Calculated properties

According to SevenNet-0 (machine-learned potential), HoSb2O4Cl (P4/mmm) has a volume of 15.9 Å³/atom.
At the PBEsol level, AlPd3 (Pm-3m) shows a volume of 14.3 Å³/atom.